First-principles data

DFT (r2SCAN) run on amorphous InGaZnO4 of low density (4.75 g/cm³), O atom (neighbours Ga at 1.82 Å (which has 4 O), Zn at 1.98 Å (4 O), In at 2.04 Å (5 O); 2.95 Å from the defect) at interstitial H (charge -1; as H on metal; nearest metals In at 1.8 Å, Ga at 2.8 Å, In at 3.1 Å, In at 3.1 Å and Zn at 3.2 Å) (remark: not checked against measurements; a learned potential made the glass; usually not the lowest form at this charge; without the cell's charged background, about 0.2 eV higher per unit of positive charge; with the core hole its sign may differ) finished: O 1s binding energy shift in the initial-state approximation, relative to the O mean in the pristine film = -0.72 eV, defect-induced initial-state shift in the O 1s binding energy of the same atom = -0.95 eV